Simulation summary

formula & space group & case & method & remark & result \\
\hline
AlN(0001) slab with its topmost Al atoms present as 75% Al–NH2 and 25% Al–NH3 & - & band of the antisymmetric N-H stretch of hydrogen-bonded NH3 bonded to Al (3 modes per cell), 1.0 nm² per periodic cell & PBEsol & the slab has an unscreened polarization field & average interatomic distance in the bonds that stretch 1.041 angstrom \\
otherwise H-covered 4H-SiC(000-1) & - & reaction H(g) + CH3* → CH2* + H2(g) (abstraction by a radical) at a surface C atom, a neighbouring C bears H, 0.98 nm² cell & transition-state theory on ωB97M-V//r²SCAN+rVV10 with a CCSD(T) cluster correction & r2SCAN+rVV10 missed its lab check on barriers & lg(r/s⁻¹) per free surface site, gas → TS, 1 Torr, 1100 °C 4.2; lg(r/s⁻¹) per free surface site, gas → TS, 1 Torr, 1350 °C 4.4; lg(r/s⁻¹) per free surface site, gas → TS, 1 Torr, 1600 °C 4.5 \\
an isolated pair of neutral H and W atoms & - & lowest electronic state found, relative to the separate atoms & scalar-relativistic MP2 & not checked against measurements & pair potential V(r) at r = 0.07 Å 8085.9 eV; pair potential V(r) at r = 0.1 Å 4607.5 eV; pair potential V(r) at r = 0.125 Å 3158.0 eV; pair potential V(r) at r = 0.15 Å 2265.5 eV; pair potential V(r) at r = 0.2 Å 1261.3 eV; pair potential V(r) at r = 0.25 Å 763.2 eV \\
reaction 7 AlH3(N(CH3)3)(g) + TiCl4(g) → Al3Ti(s) + 4 AlH2Cl(g) + 7 N(CH3)3(g) + 13/2 H2(g) & - & - & CCSD(T) with measured sublimation enthalpies and rev-vdW-DF2's formation energy of the solid & - & enthalpy of reaction at 298 K 2.42 eV \\
(2×1)-reconstructed Si(100) carrying one Cl on every dimer atom & - & etch step (*Si)2SiCl2 + HCl(g) → (*Si)SiCl3 + *SiH (HCl breaking the Si-Si back bond; once the site has reacted with 1 HCl), 1.18 nm² slab cell & ωB97M-V//r²SCAN+rVV10 with a CCSD(T) cluster correction & r2SCAN+rVV10 missed its lab check on barriers; includes the strain of a crowded layer & intrinsic activation energy (relative to the adsorbed reactant) 1.97 eV; ΔETS (relative to the separated reactants) 1.79 eV; reverse reaction barrier 2.48 eV; maximum energy climb along the reaction path, from any state to a later one 1.97 eV \\
amorphous oxide with a metal composition of In:Ga:Zn = 3:1:2 & - & Zn atom (bonded to 6 O; 3.61 Å from the defect) at an O vacancy holding one H (charge +1; as H on metal; the missing O was bonded to 3 In; nearest metals In at 2.1 Å, In at 2.2 Å, In at 2.6 Å, Zn at 3.3 Å and Zn at 3.5 Å) & HSE06 on r²SCAN geometries & such values missed their lab check; a learned potential made the glass & QCC C_Q for Zn-67 14.5 MHz \\
gas-phase dissociation c-C4HF7 → c-C4F7 + H & - & parent molecule: heptafluorocyclobutane & PBE0-D3(BJ)//ωB97X-D3(BJ) & not checked against measurements & bond dissociation energy at 0 K 4.00 eV \\
Si44N62H26 model of a-SiN:H with 20% hydrogen content & - & one NO molecule & rev-vdW-DF2 on r²SCAN+rVV10 geometries & not checked against measurements; the glass is a bond-switching model; the search can miss sites where the gas takes an electron or reacts; for the intact gas, which may also react with the glass; in some cells the gas is partly an ion, which semilocal DFT favours, or the gas reacts beyond the saddle, or some of the gas's spin passes to the glass & median permeation activation energy EP (5 cells, maximum along the most favorable pathway through the glass, measured from the free gas) 1.79 eV \\
clean Co(0001) surface & - & surface Co atom (bonded to 9 Co, and to 2 C of the adsorbate; 0.2 Å above the adsorbate-free surface's top heavy atom) beside intact adsorbed acetylacetone (enol), surface coverage 1.19 nm⁻² & RPBE ΔSCF on r²SCAN+rVV10 geometries & its lab check passed, but had no case like this; its calibration, in a metal, may not carry over; about the mean of a spin-split line & binding energy of the Co 2p3/2 photoemission line (zero at the Fermi level, calibrated using one measured line) 778.23 eV \\
Mn_W with an adjacent Se vacancy in freestanding single-layer 2H-WSe2 & - & - & HSE06 & such values missed their lab check & (+1/0) defect level above the top of the valence band 0.16 eV; (+1/0) defect level below the bottom of the conduction band 1.92 eV; (+1/0) transition level referenced to vacuum -5.32 eV; (0/−1) defect level above the top of the valence band 1.32 eV; (0/−1) defect level below the bottom of the conduction band 0.76 eV; (0/-1) transition level referenced to vacuum -4.16 eV \\
ethylenediamine-assisted hydrolysis of the Si–N bond in the silicon nitride cluster model Si(NH2)2F-NHSiH3 in aqueous solution & - & extra explicit waters: 3, etchant: 1 M, mechanism: associative & r²SCAN-D4/SMD//B3LYP-D4 & this method missed its lab check & relative free energy ΔG of the adduct INT3 at 25 °C with the separated reactants as reference 11.5 kJ mol⁻¹; Gibbs energy ΔG of the post-reactive complex relative to the reactants at infinite separation (25 °C) -45.1 kJ mol⁻¹ \\
the reaction cyclo[CCCCH(O)CHCH]* → CCHCHCH(O)CC* on Mo(321) & - & - & r²SCAN+rVV10//rev-vdW-DF2 & not checked against measurements & reaction energy at infinite separation of the adsorbed species -0.49 eV \\
single gas-phase pair of neutral V and Fe atoms & - & lowest-energy state found, μ > 0 for Fe(δ+) polarity & scalar-relativistic r²SCAN & - & permanent dipole moment (PDM) at R = 1.1 Å -0.94 D; permanent dipole moment (PDM) at R = 1.2 Å -1.21 D; permanent dipole moment (PDM) at R = 1.3 Å -1.32 D; permanent dipole moment (PDM) at R = 1.4 Å -1.21 D; permanent dipole moment (PDM) at R = 1.5 Å -1.23 D; permanent dipole moment (PDM) at R = 1.6 Å -1.37 D \\
amorphous form of InGaZnO4 & - & Zn atom (with a share of the trapped electrons; neighbours O at 1.99, 2.04, 2.04 and 2.19 Å; nearest metal In at 2.67 Å; 2.19 Å from the defect) at an O vacancy holding one H (charge -1; as H on metal; the missing O was bonded to 2 In, 1 Ga and 1 Zn; nearest metals In at 2.1 Å, Ga at 2.1 Å, Zn at 2.2 Å, In at 2.3 Å and Zn at 3.3 Å) & HSE06 ΔSCF on r²SCAN geometries & not checked against measurements; a learned potential made the glass; it may ionize in a larger cell; metals trap two of the electrons, and in HSE06 such forms are almost never as stable as charge +1; without the cell's charged background, about 0.2 eV higher per unit of positive charge & Zn 2p chemical shift in binding energy, referenced to the average of all Zn sites in the defect-free film -0.49 eV \\
amorphous Al2O3 with 7.2 OH/nm² & - & reaction O-H* + MoO2Cl2 → O-MoO2Cl* + HCl at a full inhibitor layer of ethanethiol (bound by EtSH + OH* → C2H5S* + H2O; 4.5 per nm²), in-plane cell area 1.11 nm² & rev-vdW-DF2//r²SCAN+rVV10 & not checked against measurements; an unconfirmed saddle; one patch of a glass that a learned potential made; the slab has a lower form & saddle-point energy relative to the isolated reactants 0.61 eV; Ea from the adsorbed state 1.44 eV \\
beta-Si3N4 (0001) with 6.0 OH and 6.0 NH groups per nm² & - & 3-hexyne adsorbed, in-plane cell area 1.50 nm² & transition-state theory on HSE06-D3(BJ)//r²SCAN+rVV10 & not checked against measurements; the slab has a lower form & activation energy for molecular desorption from the Arrhenius equation at 250 °C 0.56 eV; log10[k_des,mol (s⁻¹)] at 150 °C 10.2; log10[k_des,mol (s⁻¹)] at 250 °C 11.5; log10[k_des,mol (s⁻¹)] at 350 °C 12.3; log10[k_des,mol (s⁻¹)] at 450 °C 12.9 \\
Zr dopant on the Hf site at the 180° (100) domain wall in orthorhombic Pca2_1 HfO2 & - & with the tetragonal pattern reversed and the polar layers in register, charge 0, defect at (0, 0, 0) of the non-polar parent's cell, one defect per 51 Å² of wall & r²SCAN+rVV10 & - & min. Zr bond length (most stable DW site) 2.03 angstrom; Bader atomic charge of Zr in the minimum-energy configuration at the domain wall 2.68 e; shortest Zr bond length in the preferred domain 2.03 angstrom; Bader charge on Zr in the energetically favoured domain 2.69 e \\
Y adatom on a freestanding 2H-MoS2 monolayer & - & - & r²SCAN+rVV10 & the same atoms are lower as another defect; not checked against measurements & binding energy of the free neutral atom to the sheet (positive if bound) 2.68 eV \\
Rh (elemental rhodium) & No. 225 & atomic O adsorbate on the (111)-oriented surface, unreconstructed (332) vicinal face with 12.3 Å terraces, close-packed B ledges (triangular microfacets) decorated with one oxygen atom per 8.0 Å, each attached to 2 Rh of the ledge's top edge & RPBE on rescaled PBEsol geometries & not checked against measurements & energy relative to the most stable terrace site -0.24 eV \\
HfF4 in amorphous form & - & reaction Hf* + 4 F* + Zn(C2H5)2(g) → Hf vacancy + HfF3(C2H5)(g) + ZnF(C2H5)(g) at a top Hf atom (originally bonded to 6 F), 1.39 nm² slab cell & RPBE//r²SCAN+rVV10 & r2SCAN+rVV10 missed its lab check on which materials etch; one site of one small amorphous model & overall reaction energy, normalized per atom removed 1.74 eV \\
(001)-oriented anatase TiO2 after surface hydroxylation (4.7 × 10¹⁴ terminal OH groups/cm²) & - & surface Ti atom (bonded to 4 O, and to S of the adsorbate; 1.5 Å below the adsorbate-free surface's top heavy atom) beside the adsorbed product of the step OH* + EtSH → SEt* + H2O, surface coverage 0.78 nm⁻² & HSE06 ΔSCF on r²SCAN+rVV10 geometries & its lab check passed, but had no case like this; the real surface's full reconstruction is left out; its calibration, in a metal, may not carry over; the product may have lower forms; less sure for a transition metal in a compound & titanium 2p3/2 ionisation energy referred to the adsorbate-free surface's vacuum level after calibration against a single measured line 462.95 eV \\
wurtzite GaN & P63mc & B on Ga's site next to Li on Ga's site, in its lowest form at each charge & HSE06 & not checked against measurements & lowest principal value of the elastic dipole tensor for q = -2, EF = E_VBM (positive = expansive) -17.3 eV; middle eigenvalue of the elastic dipole tensor, charge state -2, EF at the valence band maximum (positive for lattice expansion) -13.2 eV; largest principal elastic dipole component, q = -2, Fermi level referenced to and set at the VBM (positive sign for lattice dilation) -12.5 eV \\
amorphous Si4O5N2 network & - & one HCl molecule, TS geometry, bottleneck site of one supercell, within a ring formed by 7 Si, 1 N and 6 O atoms, centred 2.02 Å from the closest atom of the undistorted network, shortest contact H···O = 2.05 Å & r²SCAN+rVV10 & a learned potential made the glass; for the intact gas, which may also react with the glass & net Bader charge on the molecule -0.01 e; guest molecule bond length 1.283 angstrom; maximum atomic displacement of the glass 0.55 angstrom; strain energy E_strain of the host glass 1.26 eV \\
Ti(CH3NCH2)* on TiSi2(131) (C54 phase, Si/Ti termination, cell with a < b < c) & - & - & r²SCAN+rVV10//rev-vdW-DF2 & the same calculation in rev-vdW-DF2 missed its lab check & formation energy ΔEf with respect to solid titanium and gaseous CH4, NH3 and H2 0.96 eV \\
SiO2/Si(001) stack (structure 3) & - & O dangling bond (backed by one Si) (charge -1; 5.5 Å into the amorphous SiO2 from the interface; nearest its centre are O at 0.0 Å, Si at 1.5 Å and O at 2.7 Å) in a stack & PBEsol on HSE06 geometries & atoms' shifts narrowly missed their lab check; one small model of the interface & defect-induced O 1s core-level binding-energy shift without final-state effects, for an individual atom 0.0 Å from the defect centre -4.04 eV; defect-induced Si 2p core-level binding-energy shift without final-state effects, for an individual atom 1.5 Å from the defect centre -2.50 eV; defect-induced chemical shift of the oxygen 1s binding energy (initial state, one atom, 3rd highest value among 3 environments at 2.7 Å from the defect centre) -1.51 eV; defect-induced ΔEB(O 1s) (initial state, one atom 2.7 Å from the defect center, 2nd highest of 3 distinct values there) -1.44 eV; defect-induced initial-state O 1s binding-energy shift for one atom 2.7 Å from the defect center (highest value among 3 site types at that distance) -1.36 eV; defect-induced O 1s core-level binding-energy shift without final-state effects, for an individual atom 3.0 Å from the defect centre -1.26 eV \\
SiI3N(CH3)2* → N(CH3)2* + SiI3* on Si-terminated tetragonal MoSi2(112) & - & - & harmonic transition-state theory on RPBE//rev-vdW-DF2 & only an estimate, as no saddle converged; further bonds break past the saddle & log10 of the reverse reaction rate per site in s⁻¹ at unit coverages and 300 °C -6.2; reactive sticking coefficient at 300 °C (log10) -14.6 \\
amorphous Ta2O5 with 4.7 OH per nm² & - & MoO2Cl2 adsorbed on a full inhibitor layer of trimethoxy(propyl)silane (bound by Si(nPr)(OMe)3 + H* → SiC5H13O2* + CH4O; 1.6 per nm²), 1.27 nm² cell & HSE06-D3(BJ)//r²SCAN+rVV10 & not checked against measurements; one patch of a glass that a learned potential made; the slab has a lower form & E_ads of the molecule (negative = bound) -1.09 eV \\
Zr5AlPb3 & P63/mcm & r2SCAN structure & LAK & - & Fermi velocity averaged over the Fermi surface 3.48 ×10⁵ m/s \\
the gas-phase dissociation Hf(MeCp)2Me(OMe) → Hf(MeCp)Me(OMe) + MeCp & - & - & PBE0-D3(BJ)//ωB97X-D3(BJ) & not checked against measurements & bond dissociation energy at 0 K 3.93 eV \\
initially clean Ni(111) after adsorption of 9.6 H atoms per nm² & - & 0.62 nm² slab cell & rev-vdW-DF2//r²SCAN+rVV10 & its electronic state is in doubt; r2SCAN+rVV10 missed its lab check on level shifts & surface work function 5.40 eV; work function change upon surface modification 0.05 eV \\
Ni3Al & Pm-3m & interstitial O, most stable site, O next to 4 Ni and 2 Al, O taken from H2O with release of H2 & PBEsol on rescaled r²SCAN geometries & not checked against measurements; run without spin, though r2SCAN would give the crystal moments & E_sol (no ZPE) 2.24 eV; solution energy including r2SCAN zero-point energy 2.02 eV \\
reaction Co(EtCp)* + H* → Co* + EtCpH* on Al/Co-terminated CoAl(110) & - & EtCpH: 1-ethylcyclopentadiene & r²SCAN+rVV10//rev-vdW-DF2 & the same calculation in rev-vdW-DF2 missed its lab check; the energy of spin polarization is rev-vdW-DF2's; may be too high, as its change with spin is borrowed; the saddle is only one stage's, and another may be higher; DFT didn't follow the whole path; the slab's lower magnetic state isn't used & reaction barrier referenced to the separately adsorbed reactants 2.18 eV \\